Calculated properties

bond-breaking step CH3CH(CH3)OH* → CH3CH(CH3)O* + hydrogen adatom on molybdenum (110) with a preadsorbed C6H6 density of 1.7 nm⁻², simulation cell of 1.75 nm² in the surface plane | harmonic transition-state theory on RPBE//rev-vdW-DF2 (remark: any barrier to entering the layer is left out; may be too fast, as any rise to the separated fragments isn't counted) | log₁₀ of the reaction probability per gas-surface collision at 300 °C, without blocking by the layer: -7.8
a bilayer of H-MoSeTe (Se-Mo-Te from the bottom) on H-MoSeTe (Te-Mo-Se from the bottom) sliding from AbA BaB to AbA CbC stacking, sites lettered from the bottom, anions in capitals | LDA (remark: not checked against measurements) | in-plane lattice parameter a constrained to the monolayer value: 3.355 Å | barrier to in-plane interlayer translation out of AbA BaB stacking: 27.31 meV per unit cell | E_barrier/area for interlayer sliding from AbA BaB: 2.802 meV Å⁻² | sliding barrier ΔE from the AbA CbC state: 12.82 meV per unit cell | ideal interlayer shear strength for sliding from AbA BaB stacking: 607 MPa
non-crystalline Al2O3 layer over a non-crystalline InGaZn4O7 underlayer, O atom (bonded to 3 Al at 1.74 to 1.91 Å and 1 Zn at 2.05 Å; 2.4 Å from the defect's centre; 2.1 Å into the amorphous Al2O3 from the interface) at an O vacancy (charge 0; 0.1 Å into the amorphous Al2O3 from the interface) in a stack | r2SCAN ΔSCF on HSE06 geometries (remark: atoms' shifts narrowly missed their lab check; one small model of the interface; includes a wider rearrangement of the stack) | O 1s binding energy shift relative to the average inside the defect-free amorphous Al2O3: -0.04 eV
amorphous HfAl2O5, one Kr atom, at one cell's bottleneck, in a ring of 4 Al, 1 Hf and 5 O atoms, centred 1 Å from the nearest atom of the undisturbed glass, closest contact Kr to O 2.55 Å | r2SCAN on r2SCAN+rVV10 geometries (remark: not checked against measurements; a learned potential made the glass; bonds of the glass change; one of the path's saddles is unconfirmed, so the barrier may be too low; a lower path may be missing) | activation energy of permeability (peak of the lowest-barrier path across the glass, gas-phase reference): 7.00 eV
wurtzite aluminum nitride (space group P63mc), complex of substitutional oxygen on the nitrogen site and substitutional hafnium on the aluminum site, charge 0, atom: Al with 1 O at 1.79 Å and 3 N at 1.86 to 1.89 Å, 1.8 Å from the defect | HSE06 ΔSCF on r2SCAN geometries (remark: such values missed their lab check, which had only other elements) | change in aluminum 2p binding energy from its perfect-crystal value: 0.30 eV
the reaction acac* → CH3C(CH)O* + CH3CO* on Al-terminated NiAl(100), acac: acetylacetonate | r2SCAN+rVV10//rev-vdW-DF2 (remark: not checked against measurements) | ΔE_r (each adsorbed species calculated separately): -0.61 eV
antipolar orthorhombic (Pbca) Hf0.5Zr0.5O2 with Ga on 12.5% of the cation sites and compensating vacancies on 3.12% of the O sites, clamped to the polar phase's (001) plane at +2% biaxial strain, in its own lowest orientation, one quasi-random Hf14Zr14Ga4O62 cell | r2SCAN+rVV10 (remark: not checked against measurements) | pseudocubic lattice parameter, shortest axis: 4.900 Å | middle pseudocubic lattice parameter: 5.115 Å | largest pseudocubic lattice parameter: 5.356 Å
CH3NC(CH3)NCH2 on the (001) face of Al/Cu-terminated η2-CuAl in the b < c < a setting | rev-vdW-DF2 (remark: this method missed its lab check) | ΔE_ads (negative for stable adsorption): -3.63 eV | formation energy (gas-phase references: CH4, NH3, H2): 2.51 eV
Si_Al near the a-Al2O3/a-SiO2 interface, a-Al2O3 side, 4.9 Å from interface 2, site with 5 O nearest neighbors | TASK (remark: one site in one model; includes a wider rearrangement of the stack; not converged with the cell's size; the same calculation in HSE06 missed its lab check) | effective U for charge state 0: -0.42 eV
zinc blende indium arsenide (space group F-43m), substitutional nitrogen on the arsenic site, neutral charge state | r2SCAN + T-matrix (remark: not checked against measurements; the host's gap nearly or wholly closes in this functional) | lowest resonance frequency of phonon scattering from scattering phase shifts, sharp and broad resonances alike: 1.9 THz
the aqueous cleavage of the Si-N bond of Si(OPO(OH)2)(OH)2-NHSiH3 (a cluster model of nitride in phosphoric acid) by HO2⁻ (keeping its O-O bond), 3 further explicit waters, etchant at 1 mol/L, associative path | ωB97M-V/SMD//B3LYP-D4 (remark: this method missed its lab check; ωB97M-V's Si-N barriers are far below those from measured etch rates) | ΔG‡ component at 25 °C from the electronic energy in vacuum: 113.4 kJ/mol | continuum solvation component of the Gibbs free energy barrier at 25 °C: -63.4 kJ/mol | ZPE correction to the activation free energy at 25 °C: -3.1 kJ/mol | thermal enthalpy correction to ΔG‡ (excluding ZPE) at 25 °C: -6.1 kJ/mol | entropic barrier −TΔS‡ at 25 °C: 15.4 kJ/mol
gaseous Ga(NH3), name: amminegallium | binary-encounter-Bethe (BEB) theory on G0W0 levels//ωB97X-D3(BJ) (remark: not checked against measurements) | total electron ionization cross section at 50 eV: 8.30 Å² | total electron ionization cross section at 70 eV: 8.22 Å² | total electron ionization cross section at 100 eV: 7.67 Å² | total electron ionization cross section at 200 eV: 5.97 Å² | total electron ionization cross section at 500 eV: 3.64 Å² | total electron ionization cross section at 1000 eV: 2.29 Å²